Sr5Y2Mn2O10 (space group R-3m) by r2SCAN+U => V/N 15 Å³/atom
SrBeI4 (space group P4/nbm) by r2SCAN+rVV10 => calculated band gap 3.7 eV
Zr2WNi9 (space group P-4m2) by r²SCAN => V/N 13 Å³/atom
GdO3H4Cl (space group P21/m) by a learned potential, which relaxed it where DFT didn't => volume V from ML-potential-only geometry optimization 11.39 Å³/atom, formation energy E_f from a purely MLIP-based relaxation -1.858 eV per atom, energy above hull after MLIP-only relaxation 72 meV/atom
kappa-Al2O3 by r²SCAN => ε_∞ (r2SCAN) 3.03 [measured: Al2O3 (phase not stated): electronic permittivity = 3.1 (square of refractive index)]
MgPt2Bi (space group Fm-3m) by r²SCAN => crystallographic density D_x 13.94 g/cm³, cohesion energy 4.22 eV per atom, DOS at the Fermi level 0.22 per eV per atom
LiBH4 (space group Cc) by r²SCAN => V/N 8 Å³/atom
L10 PtZn (space group P4/mmm) by GGA-PBE => net magnetization 0.0 Bohr magnetons per atom
CsAuBrCl2 (space group I4/mmm) by r²SCAN => net magnetization 0.0 Bohr magnetons per atom
Rb2MnCl5 (space group Cmcm) by PBEsol+DMFT at 600 K => share of the density of states projected onto magnetic ions at the poorer edge of that gap 45 %
BaSb2O4 (space group P-1) by r²SCAN => net magnetization 0.0 Bohr magnetons per atom
Ca4OF6 (space group P63mc) by r2SCAN+rVV10 => calculated direct band gap 5.12 eV